1. a-GaZnO (Ga:Zn = 5:1), Ga atom (bonded to 5 O; 3.51 Å from the defect) at interstitial H (charge -1; as H on metal; nearest metals Ga at 1.5 Å, Zn at 2.0 Å, Ga at 3.0 Å, Ga at 3.3 Å and Ga at 3.3 Å): r2SCAN meta-GGA (remark: not checked against measurements; a learned potential made the glass; usually not the lowest form at this charge; includes a lasting rearrangement of the glass; without the cell's charged background, about 0.2 eV higher per unit of positive charge; with the core hole its sign may differ) Ga 1s binding energy shift without final-state effects, relative to the Ga average in the defect-free film 0.30 eV, initial-state chemical shift of the Ga 1s XPS binding energy from the same atom's defect-free value 0.01 eV
2. bixbyite In2O3 [Ia-3], Zn on In's site, on the In site with 6 O neighbours at a mean 2.19 Å, net spin 2 μB at charge +1 and 1 μB at charge 0: HISS (remark: the same atoms are lower as another defect; the host also self-traps holes; such values missed their lab check) vertical photoionisation energy for hole release from charge state +1 2.37 eV
3. monoclinic hafnium(IV) oxide [P21/c], Sn_Hf-N_O, ground-state structure at each charge state q: DD-r2SCAN (remark: its two charges lie on unlike sites or axes; not checked against measurements) ε(-/+) − E_v 2.11 eV, dε(+1/-1)/dP, referenced to the VBM 8 meV/GPa, pressure coefficient of E_C − ε(+1/-1) 0 meV/GPa
4. ordered Hf0.5Zr0.5O2 [Pc], N_O-Al_Hf, polar orthorhombic phase, Hf and Zr in alternate (001) planes, charge +3, spin 1/2, on the O site with 2 Hf and 1 Zr at a mean 2.11 Å, about C1 symmetry, nucleus: Zr with 7 O at 2.05 to 2.32 Å, 3.11 Å from the atom with the most spin: DD-PBE0 on HSE06 geometries (remark: the isotropic part lacks core polarization) ⁹¹Zr anisotropic hyperfine coupling constant b (A∥ = a + 2b) -3.21 MHz
5. reaction CoCp(CO)2* → CoCp(CO)* + CO* on Co/Si-terminated CoSi2(110): optB88-vdW//rev-vdW-DF2 (remark: the same calculation in rev-vdW-DF2 missed its lab check; it probably has a faster way to split) activation energy from the adsorbed reactant 0.33 eV, apparent activation energy relative to the gas-phase reactant -1.49 eV
6. initially bare anatase TiO2(001), after adsorbing 0.8 HCl per nm², 1.28 nm² cell: r2SCAN+rVV10 (remark: a rebuilt layer, which a real surface needn't reach; the starting surface has a lower form) number of broken back bonds per cell 1
7. In-Ga-Zn oxide (amorphous, 2:3:1 metal atomic ratio), Ga atom (with a share of the trapped electrons; neighbours O at 1.90, 1.96 and 2.01 Å; nearest metal Ga at 2.62 Å; 1.43 Å from the defect) at an O vacancy with one H 2.9 Å away (charge -1; as H on metal; the missing O was bonded to 1 In and 2 Ga; the metals nearest to the vacant site are Ga at 1.4 Å, Ga at 1.6 Å, In at 2.2 Å, Ga at 2.8 Å and Ga at 3.5 Å): LAK ΔSCF on r2SCAN geometries (remark: not checked against measurements; a learned potential made the glass; metals trap two of the electrons, and in HSE06 such forms are almost never as stable as charge +1; without the cell's charged background, about 0.2 eV higher per unit of positive charge) Ga 2p core-level binding energy shift relative to the Ga average in the defect-free film -0.14 eV
8. zinc-blende indium monophosphide [F-43m], Sn_In-C_P, charge 0, C3v symmetry, local vibrational mode: the highest of 2, mainly a stretch of Sn-C: PBEsol at r2SCAN's lattice vibrational wavenumber in the harmonic approximation using a cell with 64 sites and a single k point 514 cm-1